First-principles data

## ferroelectric orthorhombic hafnium oxide, N on the O site (N_{O}), 4-coordinate O site, mean O–Hf bond length 2.18 Å, spin-only moments 0 μB (charge +7) and 1 μB (charge +6)
HISS results
remark: it has rearranged away from the named sites; a lower electronic state was found; one charge is never the lowest (negative U); an unsure charge correction; a lower structure may be missing; such values missed their lab check
lattice relaxation energy in charge state +7, starting from the relaxed structure of charge state +6: 3.13 eV
lattice relaxation energy in charge state +6, starting from the relaxed structure of charge state +7: 4.11 eV

## SiO2(101) (α-cristobalite, 4.9 single silanols/nm²), band of the O-H stretch of hydrogen-bonded OH bonded to Hf and Si (one mode per cell) at the reacting site before the step O-HfCl3* + MeNH2 → O-HfCl2(NHMe)* + HCl (earlier: HfCl4 binds at O-H and loses Cl as HCl), supercell cross-section 1.6 nm²
rev-vdW-DF2 results
mean bond length ⟨r⟩ of the stretching bonds: 0.990 Å